Calculated properties

Within PBE, rhombohedral SrSnHfZrO6 [R3m, no. 160] ((0001) in-plane biaxial strain of -0.5%) is found to have a perpendicular strain ε_⊥ along the (0001) normal of 0.439 %.